{"compound": "surface reaction CH3CC_ads → CH2CC_ads + H_ads on single-crystal Ru(10-11)", "method": "harmonic transition-state theory on r2SCAN+rVV10//rev-vdW-DF2", "remark": "the same calculation in rev-vdW-DF2 missed its lab check on barriers", "200 °C forward rate constant, log10(k/s⁻¹)": 7.2, "300 °C forward rate constant, log10(k/s⁻¹)": 8.1, "400 °C forward rate constant, log10(k/s⁻¹)": 8.8, "log10(k_rev/s⁻¹) at 300 °C, per site at unit coverages": 6.1}
{"compound": "surface reaction BH2_ads → BH_ads + H_ads on single-crystal Mo(111)", "method": "harmonic transition-state theory on r2SCAN+rVV10//rev-vdW-DF2", "remark": "the same calculation in rev-vdW-DF2 missed its lab check on barriers", "200 °C forward rate constant, log10(k/s⁻¹)": 8.9, "300 °C forward rate constant, log10(k/s⁻¹)": 9.6, "400 °C forward rate constant, log10(k/s⁻¹)": 10.2, "log10(k_rev/s⁻¹) at 300 °C, per site at unit coverages": 8.7}